{"formula": "BaLaMnNbO6", "sg": "P1", "xc": "r²SCAN+U", "barium phonon band centre [cm-1]": 114, "lanthanum phonon band centre [cm-1]": 114, "manganese phonon band centre [cm-1]": 196, "niobium phonon band centre [cm-1]": 252, "oxygen phonon band centre [cm-1]": 374}